We ran ωB97M-V/SMD//B3LYP-D4 with no outer waters on aqueous [Ce(C2O4)2(OH)(H2O)2]²⁻ (distorted capped trigonal prismatic, doublet, ligand bound by 4 carboxyl O; ligand, in any protonation state: oxalate) and found that its net atomic charge of cerium from intrinsic atomic orbitals is 1.42 e, its mean intrinsic atomic orbital charge per oxalate ligand is -1.51 e, its hydroxo ligand charge q(OH) from IAO population analysis is -0.54 e, its mean IAO charge of the aqua ligands is 0.07 e, its max q_IAO(H) is 0.425 e and its electron spin population at the cerium centre is 1.01.